Calculations on a top Ga atom (originally bonded to 6 F) carrying 3 C2H5 (the surface has 3 F fewer) on sixfold-coordinated site on GaF₃(01-12) (2.01 nm² cell) with r²SCAN+rVV10 (remark: a state may be metastable) yield a Bader charge of the Ga atom of 1.39 e, a total net charge on the ligands (Bader) of -0.80 e, a distance the Ga atom is displaced outwards of 2.68 angstrom, a minimum Ga-surface bond length of 2.01 angstrom and a remaining back-bond count of the Ga atom to the surface of 1.